Computed values

When the recoil ejection of Zn from the surface of bare wurtzite ZnO(10-10) (kick along the outward normal to the Zn atom, which has 4 Zn-O bonds to the surface and lies 0.84 Å below the highest atom, 1.34 nm² cell at 0 K, one trajectory after a recoil of 14.72 eV) is calculated with r2SCAN molecular dynamics, the backward pull on the Zn atom 67.01 fs into the trajectory is 2.68 eV/Å, the backward pull on the Zn atom 79.61 fs into the trajectory is 2.74 eV/Å, the backward pull on the Zn atom 97.02 fs into the trajectory is 1.90 eV/Å, the backward pull on the Zn atom 118.01 fs into the trajectory is 0.53 eV/Å, the backward pull on the Zn atom 140.33 fs into the trajectory is 0.19 eV/Å and the backward pull on the Zn atom 161.32 fs into the trajectory is 0.13 eV/Å.